InBr2I (space group P6_3/mmc) | DFT (PBEsol) (remark: without LO-TO splitting) | highest zone-center phonon frequency 200 cm⁻¹
HgBe4S2Te3 (space group R3m) | DFT (PBEsol) | formation energy -0.4 eV per atom
LaAuGa6 (space group P4/mmm), pressurized to 15 GPa | HSE06 hybrid DFT | volume 17 Å³ per atom
ZnInGe3 (space group Cm) | OFR2 | formation energy 0.2 eV per atom
Ni2Al (space group Fd-3m) | PBEsol+SOC | density of states within about 0.2 eV of the Fermi level 1.141 states/eV per atom
Cu2CdGeS2Se2 (space group Fmm2) | HSE06 hybrid DFT | mean electron effective mass 0.14 electron masses
InGaTe5 (space group Cmc2_1) | rVV10 | volume 35 Å³ per atom
RbK3Na2Sb2 (space group P3m1) | DFT (PBEsol) | elastic Debye temperature 184.3 K
LuTaSe4 (space group P2/c), -2% [010] uniaxial strain | DFT (PBEsol) | computed band gap 0.4 eV
HfSn3S3Se5 (space group P3m1), +1.5% [11-20] uniaxial strain | rVV10 (remark: without LO-TO splitting) | highest zone-center phonon frequency 293 cm⁻¹
YNbAl4 (space group F-43m) | HSE06 hybrid DFT | formation energy -0.5 eV per atom
Cu2CoCrO4 (space group C2/m), (001) in-plane biaxial strain of -2.4% | r2SCAN meta-GGA | highest zone-centre vibration of the computed cell 747.2 cm⁻¹ | largest spin moment on one atom 2.463 μB | energy relative to the unstrained cell 10.88 meV/atom | mean in-plane stress, positive in tension -7.319 GPa
VTaGe4 (space group P-1) | r2SCAN meta-GGA | lattice constant a 3.323 Å | lattice constant b 4.782 Å | lattice constant c 6.642 Å | density 9.431 g/cm³ | mean distance to the nearest neighbour 2.683 Å | mean distance from Ta to its 10 nearest neighbours 2.760 Å
TaPdZn2 (space group P4/mmm) | DFT (PBEsol) | resistivity at 300 K 15 μΩ cm
Ta4CoSi (space group I422), +1.6% [110] uniaxial strain | DFT (PBEsol) | lowest optical phonon at the zone centre (negative if imaginary) 90.83 cm⁻¹
Al2NP (space group Pmc21) | DFT (PBEsol) | mean electron effective mass 0.24 electron masses